Compound	Space group	System	Theory	Remark	Residual (zero-temperature) resistivity [μΩ cm]	Residual resistivity per unit defect concentration [μΩ cm per % of sites]
aluminium (Al)	No. 225	palladium atoms randomly occupying aluminum lattice sites, 2.9 per 100 lattice sites, atoms at rest, averaged over directions	r²SCAN + Kubo-Greenwood on PBEsol geometries	-	5.5	1.9
wolfram (W)	No. 229	niobium atoms randomly occupying tungsten lattice sites, 25.0 per 100 lattice sites, atoms at rest, averaged over directions	r²SCAN + Kubo-Greenwood on PBEsol geometries	spin-orbit coupling, which is left out, would probably raise it	5.8	0.23
ruthenium monoaluminide (RuAl)	No. 221	zinc atoms randomly occupying ruthenium lattice sites, 6.1 per 100 lattice sites, or 12% of the Ru sites, atoms at rest, averaged over directions	r²SCAN + Kubo-Greenwood on PBEsol geometries	-	40.0	6.5
tantalum monocarbide (TaC)	No. 225	copper atoms randomly occupying tantalum lattice sites, 2.9 per 100 lattice sites, or 6% of the Ta sites, atoms at rest, averaged over directions	r²SCAN + Kubo-Greenwood on PBEsol geometries	-	33.0	11